First-principles data

r²SCAN gives CdMgZnSSe2 (space group Cc) (+1.5% uniaxial strain along [010], other dimensions held) a total (electronic + ionic) dielectric constant of 8.6.